Simulation summary

B20 NiSi in P213 by r2SCAN -> minimum swap energy ΔE_swap over pairs of unlike atoms 1.59 eV
Zn₃SeS₂ in No. 9, Cd interstitial (Cdᵢ) by the study of a defect in DD-RSH-CAM (with r2SCAN's lattice and size correction) -> donor ionisation energy E_C − E_D calculated with DD-RSH-CAM 0.73 eV, deepest defect level from the nearest band edge (DD-RSH-CAM) 0.83 eV